Simulation summary

a-InGaZnO (In:Ga:Zn = 1:3:2), interstitial H (charge -1; with two electrons trapped on metals)
functional: r²SCAN
remark: not checked against measurements; a learned potential made the glass; with the core hole its sign may differ; some sites may ionize in a larger cell; some sites include a lasting rearrangement of the glass; most sites are probably less stable than at charge +1
1σ scatter in the initial-state O 1s XPS binding-energy shift among 33 sites, each averaged over the O within 4 Å of the defect other than hydroxyl O, relative to the same atoms without it: 0.09 eV

monoclinic HfO2 (space group #14), interstitial H atom paired with the Hf vacancy, N↑ − N↓ equivalent to 0 μB at q = -1 and 1 μB at q = -2, higher-lying local minimum at q = -2
functional: r²SCAN
remark: one charge is never the lowest (negative U); from an extrapolated curve; such values missed their lab check
lattice relaxation energy in charge state -1, starting from the relaxed structure of charge state -2: 2.37 eV
lattice relaxation energy in charge state -2, starting from the relaxed structure of charge state -1: 4.10 eV

NiSi (space group Pnma), Al-N pair (Al on Si's site and N off-centre on a vacant Ni site), MnP type structure, 96-site supercell
functional: RPBE on rescaled r2SCAN geometries
remark: not checked against measurements; may include binding to the vacancy beside N; the interaction reaches far, so further shells and periodic images may matter; only an order of magnitude, with no vibrational entropy
log₁₀ K_pair at 100 °C (dilute-limit equilibrium ratio of pair concentration to the product of isolated-solute concentrations, all per host atom): 5.5
log₁₀ K_pair at 400 °C (dilute-limit equilibrium ratio of pair concentration to the product of isolated-solute concentrations, all per host atom): 3.3

zirconium-doped In2O3 (Ia-3) containing 4.8×10²⁰ cm⁻³ of substitutional Zr_In (1.56% of that sublattice), periodic supercell, dopant charge state q = 0, site next to 6 O, undoped r2SCAN cell parameters, site point group 2, SOC not included
functional: LAK on r2SCAN geometries
remark: not checked against measurements; another form is close in energy, and other methods may prefer it
Fermi velocity relative to that of the undoped band, corrected for supercell zone folding: 0.98
fraction of spectral weight remaining in the unfolded band at the Fermi surface (FS): 99 %
Zr band character at E_F: 0.3 %
contribution of the replaced host atom to the band at the Fermi surface before doping: 0.9 %

InGaZnO4:Si (R3m) at a doping concentration of 4.9×10²⁰ cm⁻³ (4% of Ga replaced), non-SOC calculation, crystal with distinct Ga and Zn layers, ordered array of charge-neutral dopants, undoped lattice constants from r2SCAN
functional: r²SCAN
remark: not checked against measurements
E_F − E_C (undoped host with the same number of electrons in jellium): 0.789 eV

clean wurtzite ZnO(10-10) surface, reaction InMe2* → InMe* + Me* (further dissociation; following InMe3 → InMe2* + Me*; the grafted In is bonded to two O of the surface), 1.34 nm² surface cell
functional: r2SCAN+rVV10
remark: not checked against measurements
energy barrier: 0.78 eV

uncovered (111) face of rhodium, band of the antisymmetric deformation of CH3 bonded to two Rh (mixed with the umbrella of CH3 bonded to two Rh; the higher in wavenumber of 2 such; one mode per cell) at the reacting site after the step AlMe3 → AlMe2* + Me*, cell area 1.0 nm²
functional: GGA-PBEsol
remark: not checked against measurements; the product may have lower forms
per-cell infrared absorption intensity for light polarized normal to the surface: 0.8 km/mol

Ti→Co substitution at the coincident-site-lattice interface of C54 TiSi2(001) and cubic 3C-SiC(111) (Si-terminated), most stable site, solute coverage 1 atom/0.59 nm², coincidence of 3:7 surface cells, twist angle 10.7°, in-plane strain in SiC of 1.6% and 1%, axes ordered a < b < c
functional: r²SCAN
remark: an idealized interface, with no sites tried inside the SiC
shortest Co–Si interatomic distance involving the solute: 2.25 Å
shortest Co–Ti interatomic distance involving the solute: 2.91 Å
net atomic charge of the Co solute (Bader): -0.53 e
Hirshfeld spin moment of the Co solute: 0.00 Bohr magnetons
Voronoi volume of the Co solute: 13.0 Å^3

a-InGaZnO (In:Ga:Zn = 2:1:3), mean spectrum of 8 random O atoms, quenched structure 5, no defects, broadening of 1 eV, energy axis shifted so the ZnO peak matches experiment
functional: LAK with a full core hole on r2SCAN geometries
remark: not checked against measurements; a learned potential made the glass
O K-edge peak absorption cross section (single peak): 0.98 Mb

bare GaN(10-10), reaction InMe3 → InMe2* + Me* (dissociative adsorption), 0.99 nm² supercell
functional: HSE06-D3(BJ)//r2SCAN+rVV10
remark: not checked against measurements
reactant adsorption energy (negative if bound): -1.94 eV
energy of reaction from isolated reactants to product: -2.77 eV
reaction energy from the separated reactants to the product, at the best site found: -2.87 eV

the aqueous equilibrium [Co(H2O)6]²⁺ + C7H3NO4²⁻ ⇌ [Co(C7H3NO4)(H2O)3] + 3 H2O, ligand, in any protonation state: dipicolinate
functional: PBE0-D3(BJ)/SMD//B3LYP-D4 with no outer waters
remark: the same calculation in ωB97M-V/SMD missed its lab check; the method's mean absolute error on like measurements is 10.0 log units
log K for binding at 25 °C: 19.7

GeSe2 in the amorphous state, reaction Ge-Se + HF → Ge-F + H-Se of one molecule with one Ge-Se bond, mean from a sample of 3 typical bonds
functional: r2SCAN on r2SCAN+rVV10 geometries
remark: barely checked against measurements; a learned potential made the glass; probably about 0.2 eV too low, to judge by coupled cluster on molecules; a higher saddle may lie on the way; at some sites it includes a lasting rearrangement of the glass
energy of the activated complex relative to the free gas and the bare glass: 1.09 eV

reaction Ru(cymene)(tmm)* → Ru(CH2C(CH)CH2)(cymene)* + H* on Ru(0001) precovered with 3.8 NH per nm², 1.59 nm² cell, cymene: p-cymene, tmm: trimethylenemethane
functional: harmonic transition-state theory on r2SCAN+rVV10//rev-vdW-DF2
remark: the same calculation in rev-vdW-DF2 missed its lab check on clean surfaces' barriers; may be too fast, as any rise to the separated fragments isn't counted
log10 of the forward rate constant in s⁻¹ at 200 °C: 7.7
log10 of the forward rate constant in s⁻¹ at 300 °C: 8.7
log10 of the forward rate constant in s⁻¹ at 400 °C: 9.5

amorphous In-Ga-Zn oxide (In:Ga:Zn = 1:3:6), Ga atom (with a share of the trapped electrons; neighbours O at 1.86, 1.87 and 1.96 Å; nearest metal Zn at 2.46 Å; 1.39 Å from the defect) at an O vacancy (charge 0; the missing O was bonded to 1 Ga and 3 Zn; nearest metals Ga at 1.4 Å, Zn at 1.7 Å, Zn at 1.8 Å, Zn at 2.5 Å and Zn at 3.5 Å)
functional: r²SCAN
remark: not checked against measurements; a learned potential made the glass; with the core hole its sign may differ
ΔE_B(Ga 1s, initial state) with respect to the pristine-film Ga average: -0.24 eV
ΔE_B(Ga 1s, initial state) with respect to the same site in the defect-free cell: -0.03 eV

zb-BeO:Mg with Mg on 16.7% of cation sites, stress-free, Be40Mg8O48 SQS supercell, one configuration
functional: LDA
remark: the same calculation in HSE06 missed its lab check
theoretical energy band gap (counting any defect levels): 6.24 eV

the reaction SiICH3* → SiCH3* + I* on Si-terminated C49-TiSi2(021) (axes a < c < b)
functional: r2SCAN+rVV10//rev-vdW-DF2
remark: not checked against measurements
ΔE of reaction with adsorbates at infinite separation: -0.83 eV

Pt(cyclo[C(CH2)CHCHCHCH]) adspecies on the (111) surface of platinum
functional: r2SCAN+rVV10//rev-vdW-DF2
remark: the same calculation in rev-vdW-DF2 missed its lab check; an adsorbate's ring lies on the surface, and has nearly left its metal
energy of formation from Pt(s), CH4(g) and H2(g): 6.19 eV

Si dangling bond (backed by two N and one O) near the interface of SiO2 on Si3N4, 0.7 Å into the amorphous Si3N4 from interface 2, total charge +1, reaction: Si-H → bare Si + H on a nearby anion
functional: HSE
remark: one path at one site in one model; the reactants have a lower arrangement; not checked against measurements
activation barrier in the forward direction: 1.67 eV
ΔE = E_final − E_initial: -0.76 eV

hexagonal Ti3SiC2 (space group #194), substitutional Re on the Si site
functional: RPBE on r2SCAN geometries
remark: not checked against measurements
Re impurity formation energy, referenced to bulk Re and bulk Si: 1.60 eV

aqueous-phase reaction of H2O with SiH2(SiH3)-SiH3 (Si cluster model) that breaks the Si-Si bond, 6 additional explicit water molecules, pure water, direct pathway without an adduct
functional: PBE0-D3(BJ)/SMD//B3LYP-D4
remark: this method missed its lab check; in ωB97M-V/SMD it lies below a neighboring minimum, so is no barrier from that side
G(TS2) − G(separated reactants) for H transfer at 25 °C: 103.7 kJ/mol

hexagonal AlTi2C (space group #194), interstitial He atom, at 1 bar He, assuming no compound formation
functional: r2SCAN+rVV10 on rescaled r2SCAN geometries
remark: not checked against measurements
log10 of the helium solubility (atoms per host atom) at 100 °C: -39.7
log10 of the helium solubility (atoms per host atom) at 400 °C: -24.7
log10 of the helium solubility (atoms per host atom) at 800 °C: -17.8

hydroxylated hexagonal La2O3(0001) (10.0 OH/nm²), C atom (in C8H24N4Ta; bonded to 3 H and N; one of 8 alike) of the adsorbed product of the step O-H* + Ta(NMe2)5 → O-Ta(NMe2)4* + HNMe2, at a coverage of 0.83/nm²
functional: PBEsol ΔSCF on r2SCAN+rVV10 geometries
remark: its lab check passed, but had no case like this; one of several forms of this termination; the surface is metastable, as it has a lower form; the product may have lower forms; a little less sure, as it converged slowly
BE(C 1s) relative to E_vac of the surface prior to adsorption (single-line experimental calibration): 289.29 eV

Si(100)-2×1 fully covered by H-Si-Si-H dimers, one impact of a neutral 15 eV Ar atom, 0° incidence, line of flight 1.92 Å from Si located 1.2 Å under the top and 0.14 Å from Si located 2.5 Å under the top, surface temperature 0 K, depths relative to the host's highest atom, below positive
functional: r2SCAN molecular dynamics
remark: one trajectory, not a mean
instantaneous slab kinetic energy (t = 48.3 fs): 2.50 eV
instantaneous slab kinetic energy (t = 63.7 fs): 5.61 eV
instantaneous slab kinetic energy (t = 147.3 fs): 2.53 eV
instantaneous slab kinetic energy (t = 272.7 fs): 2.96 eV
instantaneous slab kinetic energy (t = 389.3 fs): 3.45 eV
instantaneous slab kinetic energy (t = 457.5 fs): 5.16 eV

H_i near a-SiO2 on β-Ga2O3(010), 2.1 Å into the β-Ga2O3 from interface 2, bonded to 1 O at charge +1, bonded to 1 O at charge -1
functional: HSE
remark: one site in one model
integrated spin density in charge state +1: 0.00 Bohr magnetons
closest-neighbor bond length of the H atom, to O, charge state +1: 0.981 Å
IAO partial charge on H (charge state +1): 0.39 e